MgSnFeF6 (C2), (100) surface, 10.5 Å film by HSE12s (remark: doubtful: it includes the strain energy of another functional's geometry) => surface energy γ 0.32 J m⁻²
V₅Cu (Cmmm), (010) surface plane, 6.0 Å film by vdW-DF-cx => surface energy γ 3.49 J m⁻²
WRhPt (I4mm), (110) surface plane, 5.8 Å film by PBEsol => surface energy γ 2.99 J m⁻²
Mg₄Pd₅Bi (P4/mmm), (110) surface plane, 9.1 Å film by MACE-MPA-0 (machine-learned potential) => surface energy γ 0.86 J m⁻²
ordered Nb₂W₂.₅Mo₀.₅ (P4/mmm), (101) surface plane, 12.5 Å film by r2SCAN+SOC (remark: doubtful: it includes the strain energy of another functional's geometry) => surface energy γ 3.59 J m⁻²
TiCoPtGa (I-4m2), (100) surface plane, 9.6 Å film by SCAN+rVV10 (remark: doubtful: it includes the strain energy of another functional's geometry) => surface energy γ 2.74 J m⁻²
Y2Pt3Cu (P63/mmc), (10-10) surface, 4.7 Å film by HISS (remark: doubtful: it includes the strain energy of another functional's geometry) => surface energy γ 1.59 J m⁻²
Ti₂Al (P6₃/mmc), (10-10) surface plane, 11.7 Å film by PET-OMat-S (machine-learned potential) => surface energy γ 2.11 J m⁻²